| compound | space group | system | theory | remark | result |
|---|---|---|---|---|---|
| SrY$_2$Cl$_8$ | P4/mmm | - | mBEEF | - | electron band mass 1.17 m_0 |
| Ir$_7$Sn | Fm$\bar{3}$m | on the lattice of Pt7Sn | LAK | - | density of electronic states g(E) within roughly 0.2 eV on either side of the Fermi level 0.780 states/eV per atom |
| CaLa$_2$SnO$_6$ | R$\bar{3}$ | - | r2SCAN | - | electron band mass 0.65 m_0 |
| Ba2Se4Tc | No. 139 | biaxial ε_∥ = +2.4%, (100) plane | r2SCAN | - | computed energy gap 0.00 eV |
| pentafluorophenylsilver | Cmcm | +3.38% shear strain between [001] and [100] | LDA | - | electron band mass 1.42 m_0 |
| HgZnSeTe | Cc | - | PBEsol | - | mean distance between the mercury site and the 4 closest atoms 2.738 Å |
| HfTi$_2$Cr$_2$N$_5$ | R3m | +0.8% biaxial strain in the (0001) plane | PBEsol | - | magnetic moment 0.48 μ_B/atom |
| Ta$_5$Zn$_3$ | I4/mcm | - | PBEsol | doubtful: the average over energy may be far from the value at the Fermi level itself, and can even change the other way | density of electronic states g(E) within roughly 0.4 eV on either side of the Fermi level 0.767 states/eV per atom |
| ReRuIr$_4$ | P2/m | - | PET-OMat-S (machine-learned potential) | - | B$_0$ 324 GPa |
| VTi$_2$Si$_3$C$_6$ | P3m1 | +2% uniaxial strain along [11-20], other dimensions held | PBEsol | - | density of electronic states g(E) within roughly 0.4 eV on either side of the Fermi level 0.318 states/eV per atom; strain-induced change in total energy 4.833 meV per atom; uniaxial stress (+ tensile, − compressive) 6.796 GPa |
| Mg$_4$Pt$_2$GaGe | P$\bar{6}$m2 | - | r2SCAN | - | reflectivity at 589 nm 52.71 %; refractive index n (λ = 589 nm) 2.957; optical extinction coefficient at a wavelength of 589 nm 3.059; optical extinction coefficient at a wavelength of 193 nm 1.787 |
| ordered Mg$_{0.5}$Zn$_{1.5}$SnO$_3$ | P4mm | - | r2SCAN+D3(BJ) | - | lattice constant a 3.886 Å; length of lattice vector c 12.27 Å; density 4.962 g/cm^3; average nearest-neighbour interatomic distance 2.030 Å |
| antimony tritelluride | R$\bar{3}$c | +2% uniaxial strain along [1-100], other dimensions held | PBEsol | - | strain-induced change in total energy 1.276 meV per atom; uniaxial stress (+ tensile, − compressive) 0.640 GPa |
| CsScS$_2$ | P6$_3$/mmc | - | LDA | - | formation enthalpy -1.90 eV per atom |
| Sr$_3$Zn$_4$Si$_2$ | C2/m | - | PET-MAD-S 1.6 (machine-learned potential) | - | formation enthalpy -0.42 eV per atom |
| VPtSe3Te | Cm | (100) in-plane biaxial strain of +3%, no out-of-plane cell relaxation | PBEsol+DMFT | - | largest paramagnetic-state d-shell local moment at long times 1.310 Bohr magnetons; largest equal-time local magnetic moment of any d shell 2.082 Bohr magnetons |